Computed values

Calculations on Hg2Zn4S2Te3Se [Cm, no. 8] with HSE (remark: doubtful: it includes the strain energy of another functional's geometry) yield an E_mix (ref. HgZn2SSe2 and HgZn2STe2, both P3m1) of 2.765 meV per atom.